Simulation summary

We ran DFT-LDA on polar o-HfO2 with 12.5% of the cations replaced by Gd and 3.12% of the O sites left vacant as compensation (film orientation (001), biaxial strain +2%, alloy model: one Hf28Gd4O62 SQS, domain state: single, tensor axes: 1 = long axis, 3 = P direction from the fluorite reference) (remark: not checked against measurements) and found that its elastic stiffness C44 is 77 GPa, its elastic stiffness C55 is 63 GPa and its elastic stiffness C66 is 96 GPa. When the (101)[010] symmetric tilt grain boundary in θ-CuAl2 is calculated with r²SCAN + Landauer transport (remark: this method missed its lab check on pure metals' clean boundaries; a lower structure of the clean boundary exists), the RA product is 0.670 fΩ m², the mean electron reflection probability is 39.5 % and the Landauer G/A is 0.5904 ×10¹⁵ S/m².